NbCaO4 [Imma, #74] by DFT-HSE06 => magnetization M 0.0 μB per atom
Zn4CaO5 [P3m1, #156] by r2SCAN+rVV10 => magnetization M 0.0 μB per atom
CdDyCsTe3 [Cmcm, #63] by r2SCAN+rVV10 (remark: 4f moments left out) => magnetization M 0.0 μB per atom
KGe2N3 [Cmc21] by DFT-r2SCAN => magnetization M 0.0 μB per atom
HfSc5N4 [C2/m, #12] by r2SCAN+rVV10 => magnetization M 0.0 μB per atom
MoNb5 [C2/m, #12] by DFT-r2SCAN => magnetization M 0.0 μB per atom
Fe5Ho3O12 [Ia-3d, #230] by r2SCAN+U (remark: 4f moments left out) => magnetization M 0.2 μB per atom [lab value: saturation moment per atom = 0.76 μB (0 K)]
Pd2Rh [I4/mmm, #139] by DFT-PBEsol => magnetization M 0.3 μB per atom
AlNi4Ce [Cmmm, #65] by DFT-r2SCAN (remark: the magnetic order is undecided) => magnetization M 0.1 μB per atom
BS [P63/mmc, #194] by optB86b-vdW => magnetization M 0.0 μB per atom
AgLaSi2 [Cmcm, #63] by DFT-r2SCAN => magnetization M 0.0 μB per atom
Ta17AuLi18O36 [P3m1, #156] by DFT-r2SCAN => magnetization M 0.0 μB per atom
RuMgLa2O6 [R-3, #148] by DFT-r2SCAN => magnetization M 0.2 μB per atom
SnScRbO4 [Pm, #6] by DFT-r2SCAN => magnetization M 0.0 μB per atom
GaZn2NaSe4 [I-42m, #121] by r2SCAN+rVV10 => magnetization M 0.0 μB per atom
AlLiCl4 [P-42c, #112] by DFT-r2SCAN => magnetization M 0.0 μB per atom